First-principles data

ErAu deposited on ZnO(0001)
functional: r²SCAN
specific interfacial energy: -3.82 J/m²

Zr2IrZn (space group P21/m)
functional: r²SCAN
Ir-site V_zz: 30.7 ×10²¹ V/m²
quadrupole asymmetry parameter for iridium: 0.19
absolute value of the nuclear quadrupole coupling constant of iridium: 606 MHz
Ir NQR frequency ν_NQR (highest line): 305 MHz

hafnium trisulfide (HfS3) (space group P21/m)
functional: HSE06+SOC
undoped Seebeck coefficient at 900 K: -313 μV K⁻¹

RbAuS (space group Cmcm)
functional: r2SCAN+rVV10
Au-site V_zz: -54.9 ×10²¹ V/m²
quadrupole asymmetry parameter for gold: 0.07

Sr2CaAg (space group P4mm)
functional: r²SCAN
net magnetic moment μ: 0.01 μB/atom

C12H16CaK2N12O16 (space group C2/m), S_{N}, Wyckoff position 4g (0, 0.15, 0), in equilibrium with the host's decomposition products
functional: r2SCAN+rVV10 with HSE06 band edges
remark: further charges may be stable
formation energy in the +1 charge state with the Fermi level at the valence band maximum: -0.16 eV

Na2CrPuS4 (space group P2/m)
functional: r²SCAN
Cr-site V_zz: -0.71 ×10²¹ V/m²
quadrupole asymmetry parameter for chromium: 0.61
absolute value of the nuclear quadrupole coupling constant of chromium: 2.56 MHz
Cr NQR frequency ν_NQR (highest line): 1.36 MHz

Ca4CuAuN2 (space group Amm2), 197Au Mössbauer spectrum
functional: r²SCAN
quadrupolar splitting for Au: -2.22 mm/s
Au-site V_zz: -20.4 ×10²¹ V/m²
quadrupole asymmetry parameter for gold: 0.42

RbKAu4As2 (space group I-4)
functional: r2SCAN+rVV10
Au-site V_zz: -41.1 ×10²¹ V/m²
quadrupole asymmetry parameter for gold: 0.81
absolute value of the nuclear quadrupole coupling constant of gold: 544 MHz
Au NQR frequency ν_NQR (highest line): 300 MHz

Ti2VAu (space group Ama2)
functional: r²SCAN
Au-site V_zz: 3.41 ×10²¹ V/m²
quadrupole asymmetry parameter for gold: 0.69

Hf5Co4Pt (space group P4/mmm)
functional: r²SCAN
Pt-site V_zz: -15.3 ×10²¹ V/m²
quadrupole asymmetry parameter for platinum: 0.00

Y4RhIr2 (space group R-3m)
functional: r²SCAN
Ir-site V_zz: -0.90 ×10²¹ V/m²
quadrupole asymmetry parameter for iridium: 0.00
absolute value of the nuclear quadrupole coupling constant of iridium: 17.7 MHz
Ir NQR frequency ν_NQR (highest line): 8.87 MHz

V4AuC2As (space group P-6m2)
functional: r²SCAN
elastic anisotropy (universal index): 0.03

YHfSn (space group P4/nmm)
functional: r²SCAN
elastic shear modulus: 42.3 GPa
elastic modulus: 108 GPa
Poisson ratio: 0.28
bulk modulus B: 82.1 GPa
elastic anisotropy (universal index): 0.77

K2Co(CO3)2·4H2O (space group P21/c), for T = 300 K
functional: r2SCAN+U+rVV10
percentage of the inverse lifetime of heat-carrying phonons due to four-phonon collisions: 12
percentage contribution of tunneling to thermal conductivity: 43

CaAu2F8 (space group I422)
functional: r²SCAN
absolute value of the nuclear quadrupole coupling constant of gold: 330 MHz
Au NQR frequency ν_NQR (highest line): 165 MHz